First-principles data

Within r²SCANh, La3YN2Te3 (Cm) is found to have a calculated Eg of 1.67 eV.
Within r2SCAN, La2Pt2Sn (Cmmm, orthorhombic) is found to have a formation energy per atom of -1.17 eV/atom.
Ba3FeO5 (Cm, monoclinic) was studied in r²SCAN+U, where its ρ equals 5.60 g/cm3 and its ΔE vs. competing phases equals 86 meV atom⁻¹.
VCrB4 (P6/mmm, hexagonal) was studied in r2SCAN, where its ρ equals 5.15 g/cm3, its ΔE vs. competing phases equals -1 meV atom⁻¹, its cohesive energy equals 6.05 eV/atom and its density of states at the Fermi energy equals 0.32 per eV per atom.
Within r²SCAN+U, Cs2Mo6O19 (Fm-3m, cubic) is found to have a magnetic moment of 0.00 Bohr magnetons per atom.
Within r2SCAN, RbKLaNbO5 (P4/nmm) is found to have a magnetic moment of 0.00 Bohr magnetons per atom.
TiBr2Cl (Cmcm) (double counting: following, kelvin: 600) was studied in PBEsol+DMFT at 600 K, where its proportion of states on the magnetic ions at the poorer edge of the DMFT band gap, defined as 0 if the gap is absent or set by a broad band equals 0.0 %.
K2Pd3S6 (C2/m, monoclinic) was studied in r²SCAN+rVV10, where its ρ equals 4.18 g/cm3, its ΔE vs. competing phases equals 42 meV atom⁻¹ and its cohesive energy equals 3.72 eV/atom.
Within r²SCAN+rVV10, SbPO4 (P2_1/m, monoclinic) is found to have a calculated minimum direct band gap of 5.00 eV.
Hf2Co11 (P-1, triclinic) was studied in r2SCAN, where its magnetic moment equals 1.37 Bohr magnetons per atom.
Within HSE06, AgBe3AlTe5 (P1) is found to have a formation energy per atom of -0.47 eV/atom.
CaMgN2 (P63/mmc) was studied in r2SCAN, where its magnetic moment equals 0.00 Bohr magnetons per atom.
purple plague (AuAl2) (Fm-3m, cubic) was studied in the RPA on formation and cohesion (on PBEsol's orbitals), where its E_f (RPA) equals -0.45 eV/atom and its RPA cohesive energy equals 3.66 eV/atom. In experiments on it, the formation enthalpy is -30.2 kcal/mol (298 K).
MnFeF5 (Ima2) was studied in r²SCAN+U, where its ρ equals 4.12 g/cm3 and its ΔE vs. competing phases equals 41 meV atom⁻¹.
Hf2N2S (P-3m1, trigonal) was studied in r2SCAN, where its calculated Eg equals 1.20 eV.
CuCr2O7 (C2) was studied in r²SCAN+U, where its max. atomic moment equals 0.66 Bohr magnetons, its μ_0M_s equals 0.00 T and its energy by which FM order is favored over the best competing order equals -4 meV per magnetic atom.
Within r2SCAN, Na2Ba2(O2)3 (I2_13, cubic) is found to have a formation energy per atom of -1.63 eV/atom.
Within r²SCAN+rVV10, kermesite (Sb2OS2) is found to have a ρ of 4.83 g/cm3, a ΔE vs. competing phases of -5 meV atom⁻¹ and a cohesive energy of 3.62 eV/atom. Measurements on it find a density of 4.68 g/cm³ (kermesite, specific gravity).
Within r2SCAN, cubic K2SnBr6 (Fm-3m) is found to have a V/N of 33.5 Å³/atom.
Within r2SCAN, Fe3Co8Be2Si3 (Pm-3m, cubic) is found to have a formation energy per atom of -0.37 eV/atom.
Within HSE06, AlSiCN (P3m1, trigonal) is found to have a calculated minimum direct band gap of 3.39 eV.
Within HSE06, defect chalcopyrite CdGa2Se4 (I-4, tetragonal) is found to have a calculated Eg of 2.38 eV. As measured, CdGa2Se4 (I-4) has a band gap of 2.43 eV (single crystal, photoelectric measurements).
Within r2SCAN, Co4AsP3 (Pm) is found to have a formation energy per atom of -0.41 eV/atom.
Within LDA against the same mixture, Sr3Ta5O15 (P4/mmm, tetragonal) (compare: mixture) is found to have a ΔE_LDA vs. competing-phase mixture of 6 meV atom⁻¹.